When Ca4Sn2TeSe5 (C2/m) is calculated with HSE06, the mixing energy relative to Ca2SnTe3 and Ca2SnSe3 in the P-3m1 structure is 24.28 meV per atom.